Simulation summary

formula & symmetry & system & method & remark & result & lab value \\
\hline
ordered Ga$_{0.5}$Al$_{0.5}$P$_{0.5}$Sb$_{0.5}$ & P3m1 & - & PET-OMat-S (machine-learned potential) & - & bulk modulus 58 GPa & - \\
magnesium gadolinium germanide (MgGd$_{2}$Ge$_{2}$) & P4/mbm & (100)-plane biaxial strain: +0.5% & SevenNet-0 (machine-learned potential) & - & energy relative to the unstrained cell 0.332 meV/atom; mean in-plane stress, positive in tension 0.458 GPa & - \\
tetragonal Ni$_{2}$BaAs$_{2}$ & I4/mmm & - & LDA & - & density of states at the Fermi level 0.744 states/eV per atom & - \\
lead iron chromium oxide (Pb$_{3}$Fe$_{2}$CrO$_{8}$) & P2$_{1}$ & - & PBE+U & - & formation energy -1.61 eV per atom & - \\
ordered MgGe$_{0.5}$Sn$_{0.5}$O$_{3}$ & Cc & ε$_{biax}$ = +1.5% in the (100) plane, all other strains zero & HSE06 & - & computed smallest direct gap 3.941 eV & - \\
strontium gold silicide (SrAuSi$_{3}$) & I4mm & ε$_{biax}$ = +2.25% in the (001) plane, all other strains zero & PBEsol & without LO-TO splitting & highest zone-center phonon frequency 339 cm⁻¹ & - \\
Ti$_{4}$B$_{3}$C & Pm & (001)-plane biaxial strain: +2.4% & PET-OMAD-S (machine-learned potential) & - & volume 10.4 Å³ per atom & - \\
HgAg$_{2}$SiTe$_{4}$ & I-42m & - & MACE-MPA-0+D3(BJ) (machine-learned potential) & - & lowest optical phonon at the zone centre (negative if imaginary) 23.85 cm⁻¹ & - \\
ordered Ta$_{0.5}$Nb$_{0.5}$WS$_{2}$Se$_{2}$ & P-6m2 & (0001)-plane biaxial strain: +1.6% & GFN1-xTB (tight binding) & without LO-TO splitting & highest zone-center phonon frequency 344 cm⁻¹ & - \\
HfO2 & P42/nmc & - & GW (G₀W₀@LDA) & - & computed band gap 6.46 eV & HfO2 (monoclinic, P21/c): band gap 5.8 eV \\
SnSSe & P6$_{3}$mc & (0001)-plane biaxial strain: -0.75% & PBE+D3 & - & energy relative to the unstrained cell 1.143 meV/atom; mean in-plane stress, positive in tension -0.983 GPa & - \\
ordered Hf$_{0.5}$Zr$_{0.5}$SSe & P-3m1 & (0001)-plane biaxial strain: +1% & PET-OMAD-S+D3(BJ) (machine-learned potential) & - & energy relative to the unstrained cell 1.752 meV/atom; mean in-plane stress, positive in tension 1.317 GPa & - \\